First-principles data

Formula  Space group  System  Method  Remark  Gallium-69 contact hyperfine constant [MHz]  Axial hyperfine coupling constant b of ⁶⁹Ga (with A∥ = a + 2b) [MHz]
wurtzite GaN  P63mc  Sc on Ga's site next to Zn on Ga's site, charge 0, spin 1/2, about Cs symmetry, nucleus: Ga with 4 N at 1.91 to 1.95 Å, 3.82 Å from the atom with the most spin, mean of 2 alike  DD-PBE0 on HSE06 geometries  the isotropic part lacks core polarization  -17.4  -0.38